Calculated properties

- (111)-oriented Al₂CY₆ surface in Fm-3m, 16.6 Å thick film: HISS electronic density of states near the Fermi level (within about 0.2 eV) 0.549 states/eV per atom
- (001)-oriented C₂CrSc₂ surface in C2/m, 11.0 Å thick film: PBEsol electronic density of states near the Fermi level (within about 0.2 eV) 0.610 states/eV per atom
- Nb2Ir2In in P4/mbm, (100) surface, 7.7 Å film: r2SCAN+D3(BJ)+SOC electronic density of states near the Fermi level (within about 0.2 eV) 0.797 states/eV per atom
- CY₂, film with its surfaces parallel to the (001) planes, roughly 8 angstroms thick: MS0 electronic density of states near the Fermi level (within about 0.2 eV) 0.498 states/eV per atom
- MgNSc₂ in P6₃/mmc: BLYP electronic density of states near the Fermi level (within about 0.2 eV) 1.042 states/eV per atom
- Fe10Si, (100) film, about 10 Å thick, with Ni for the outermost Fe: PBEsol electronic density of states near the Fermi level (within about 0.2 eV) 1.013 states/eV per atom, spin polarization P close to the Fermi level -23.75 %, largest on-site spin moment 2.789 μ_B
- TaNbPd in P4/nmm, (100) surface, 6.5 Å film: SCAN+rVV10 electronic density of states near the Fermi level (within about 0.2 eV) 1.170 states/eV per atom
- (110)-oriented Pt₄Ta surface in I4/m, 13.3 Å thick film: PBEsol electronic density of states near the Fermi level (within about 0.2 eV) 0.987 states/eV per atom
- (010)-oriented BMg₂ surface in C2/m, 9.4 Å thick film: r2SCAN (remark: doubtful) electronic density of states near the Fermi level (within about 0.2 eV) 0.332 states/eV per atom
- (10-10)-oriented AgCa₂ surface in P-62m, 7.1 Å thick film: HSE06 (remark: doubtful) electronic density of states near the Fermi level (within about 0.2 eV) 0.750 states/eV per atom
- CaRhSi in P4/nmm: PBEsol electronic density of states near the Fermi level (within about 0.2 eV) 0.476 states/eV per atom, Voigt–Reuss–Hill shear modulus 51.86 GPa, Hill Young's modulus E_H 127.1 GPa, elastic constant C11 178.6 GPa, elastic constant C12 71.71 GPa, elastic constant C13 46.22 GPa
- Pd₂SbSn₄ in R-3m: r2SCAN+SOC electronic density of states near the Fermi level (within about 0.2 eV) 0.485 states/eV per atom